Computed values

V4MnRu (P4/mmm) by r2SCAN => volume 12.7 Å³ per atom
Ag3Cu3Sn2 (Pmmm) by r2SCAN (remark: without LO-TO splitting) => highest zone-center phonon 168 cm⁻¹
CuCdHgGaS4 (I-4) by PET-OMAD-S (machine-learned potential) => volume 21.4 Å³ per atom
C4Cl4S3 (P-1), (001) plane strained biaxially by +1.5% by r2SCAN+rVV10 => energy relative to the unstrained cell 0.687 meV/atom, mean in-plane stress, positive in tension 0.344 GPa
ordered Cd0.6Zn0.4Se0.6Te0.4 (R3m), pressure: 4 GPa by mBEEF => density of states within about 0.2 eV of the Fermi level 0.221 states/eV per atom
WSnO4 (Pnna), +3.6% shear, axes [010] and [001] by vdW-DF-C09 => calculated smallest direct gap 1.483 eV; vs observed: unstrained WSnO4 (β, P213): band gap = 2.7 eV (approximate)
Ca2PdH4 (I4/mmm) by evGW0@r2SCAN => calculated band gap 0.26 eV
MoSe2 (R-3m) by r2SCAN+rVV10 => density 6.878 g/cm³, mean distance to the nearest neighbour 2.547 Å, lattice constant a 3.299 Å, lattice constant c 39.03 Å, mean distance from the Mo site to its 6 nearest neighbours 2.548 Å; vs observed: MoSe2 (hexagonal, P63/mmc): density = 6.9 g/cm³ (298 K)